At the r2SCAN meta-GGA level, an In atom (bonded to 6 O; to 5 O without the defect; 3.40 Å from the defect) at an O vacancy (charge +2; the missing O was bonded to 4 Zn; nearest metals Zn at 1.5 Å, Zn at 1.9 Å, Zn at 2.8 Å, Zn at 2.9 Å and Zn at 3.0 Å) in amorphous In-Zn-O with In:Zn = 1:3 (remark: not checked against measurements; a learned potential made the glass; includes a lasting rearrangement of the glass; without the cell's charged background, about 0.2 eV higher per unit of positive charge; with the core hole its sign may differ) shows an initial-state In 1s binding-energy shift (relative to its element's mean in the defect-free film) of -0.04 eV and an initial-state In 1s binding-energy shift (relative to the same atom without the defect) of -0.16 eV.
According to r2SCAN meta-GGA, an In atom (bonded to 5 O; to 6 O without the defect; 3.36 Å from the defect) at interstitial H (charge -1; as a hydroxyl; nearest metals Ga at 2.4 Å, In at 2.5 Å, Ga at 2.5 Å, Zn at 2.6 Å and Zn at 2.6 Å) in a-InGaZnO (In:Ga:Zn = 5:1:6) (remark: not checked against measurements; a learned potential made the glass; it may ionize in a larger cell; metals trap two of the electrons, and in HSE06 such forms are almost never as stable as charge +1; includes a lasting rearrangement of the glass; without the cell's charged background, about 0.2 eV higher per unit of positive charge; with the core hole its sign may differ) has an initial-state In 1s binding-energy shift (relative to its element's mean in the defect-free film) of -0.12 eV and an initial-state In 1s binding-energy shift (relative to the same atom without the defect) of -0.27 eV.
According to r2SCAN meta-GGA, an In atom (neighbours O at 2.09, 2.13, 2.13, 2.17 and 2.24 Å; nearest metal Zn at 2.89 Å) in amorphous In-Zn-O with In:Zn = 1:1 (defect-free, quenched sample 7) (remark: not checked against measurements; a learned potential made the glass) has an initial-state In 1s binding-energy shift (relative to its element's mean in the defect-free film) of -0.28 eV.
At the r2SCAN meta-GGA level, an In atom (bonded to 5 O; 3.59 Å from the defect) at an O vacancy (charge 0; the missing O was bonded to 2 In and 2 Ga; nearest metals In at 1.9 Å, Ga at 1.9 Å, Ga at 2.4 Å, In at 2.4 Å and In at 3.6 Å) in a-InGaZnO (In:Ga:Zn = 2:3:1) (remark: not checked against measurements; a learned potential made the glass; with the core hole its sign may differ) shows an initial-state In 1s binding-energy shift (relative to its element's mean in the defect-free film) of -0.42 eV and an initial-state In 1s binding-energy shift (relative to the same atom without the defect) of -0.09 eV.
According to r2SCAN meta-GGA, an In atom (bonded to 5 O; to 6 O without the defect; 3.76 Å from the defect) at an O vacancy holding one H (charge +1; as H on metal; the missing O was bonded to 3 In and 1 Zn; nearest metals In at 1.8 Å, Zn at 2.0 Å, In at 2.2 Å, Ga at 3.5 Å and Zn at 3.7 Å) in a-InGaZnO (In:Ga:Zn = 2:1:2) (remark: not checked against measurements; a learned potential made the glass; includes a lasting rearrangement of the glass; without the cell's charged background, about 0.2 eV higher per unit of positive charge; with the core hole its sign may differ) has an initial-state In 1s binding-energy shift (relative to its element's mean in the defect-free film) of 0.07 eV and an initial-state In 1s binding-energy shift (relative to the same atom without the defect) of -0.21 eV.
At the r2SCAN meta-GGA level, an In atom (bonded to 5 O; 3.29 Å from the defect) at interstitial H (charge -1; as H on metal; nearest metals Zn at 1.6 Å, Zn at 2.4 Å, In at 2.7 Å, In at 3.3 Å and In at 3.4 Å) in amorphous In-Zn oxide (In:Zn = 2:1) (remark: not checked against measurements; a learned potential made the glass; usually not the lowest form at this charge; without the cell's charged background, about 0.2 eV higher per unit of positive charge; with the core hole its sign may differ) shows an initial-state In 1s binding-energy shift (relative to its element's mean in the defect-free film) of -0.01 eV and an initial-state In 1s binding-energy shift (relative to the same atom without the defect) of -0.10 eV.
At the r2SCAN meta-GGA level, an In atom (bonded to 6 O; 2.42 Å from the defect) at an O vacancy (charge +2; the missing O was bonded to 3 In; nearest metals In at 2.0 Å, In at 2.3 Å, In at 2.4 Å, Ga at 3.1 Å and Ga at 3.4 Å) in a-InGaZnO (In:Ga:Zn = 3:2:1) (remark: not checked against measurements; a learned potential made the glass; without the cell's charged background, about 0.2 eV higher per unit of positive charge; with the core hole its sign may differ) shows an initial-state In 1s binding-energy shift (relative to its element's mean in the defect-free film) of 0.33 eV and an initial-state In 1s binding-energy shift (relative to the same atom without the defect) of 0.32 eV.
At the r2SCAN meta-GGA level, an In atom (bonded to 5 O; 3.31 Å from the defect) at interstitial H (charge -1; as H on metal; nearest metals In at 1.8 Å, In at 1.9 Å, In at 3.1 Å, In at 3.3 Å and Ga at 3.4 Å) in amorphous In-Ga-Zn oxide (In:Ga:Zn = 3:1:1) (remark: not checked against measurements; a learned potential made the glass; usually not the lowest form at this charge; without the cell's charged background, about 0.2 eV higher per unit of positive charge; with the core hole its sign may differ) shows an initial-state In 1s binding-energy shift (relative to its element's mean in the defect-free film) of -0.15 eV and an initial-state In 1s binding-energy shift (relative to the same atom without the defect) of -0.07 eV.